Calculated properties

formula	system	functional	remark	result
a 6-layer stack of WS2 in AbA CaC AbA BcB AbA BcB stacking	sites lettered from the bottom, anions in capitals	DFT-LDA	not checked against measurements	lattice parameter fixed to that of the isolated monolayer 3.131 Å; dipole potential step (upper vacuum relative to lower vacuum) -78.4 mV; 2D sheet polarization normal to the plane (positive toward the top) -0.694 pC/m
bilayer of GaSe-type Ga2SeTe (Te-Ga-Ga-Se from the bottom) on GaSe-type Ga2SeTe (Se-Ga-Ga-Te from the bottom) sliding from AbbA BaaB to AbbA CbbC stacking	stacking sequence read from the bottom up, capital letters denote anions	optB86b-vdW	not checked against measurements	lattice parameter fixed to that of the isolated monolayer 3.935 Å
a 6-layer stack of BN in Ab Bc Ca Ab Bc Ab stacking	sites lettered from the bottom, anions in capitals	DFT-LDA	not checked against measurements	lattice parameter fixed to that of the isolated monolayer 2.489 Å; dipole potential step (upper vacuum relative to lower vacuum) 442.9 mV; 2D sheet polarization normal to the plane (positive toward the top) 3.922 pC/m
bilayer of BiTeI (Te-Bi-I from the bottom) sliding from AbC AbC to AbC BcA stacking	stacking sequence read from the bottom up, capital letters denote anions	DFT-LDA	not checked against measurements	lattice parameter fixed to that of the isolated monolayer 4.281 Å; change in electrostatic potential difference across the slab (vacuum above minus vacuum below) 33.3 mV; 2D switchable OOP polarization (half the absolute change in dipole moment per area) 0.147 pC/m; energy barrier for sliding out of AbC AbC stacking 33.51 meV per unit cell; areal energy barrier to sliding, leaving the AbC AbC stacking configuration 2.111 meV/Å^2; sliding energy barrier from AbC BcA stacking 15.65 meV per unit cell